Computed values

Sr2PbSnO6 [P2_1/c], at 8 gigapascals / GGA-PBEsol / atomic volume: 13.2 A^3/atom
BaZn3 [P4/mmm] / PBEsol+D3(BJ) / electronic DOS in a window of about ±0.2 eV centered on the Fermi energy: 0.586 states/eV per atom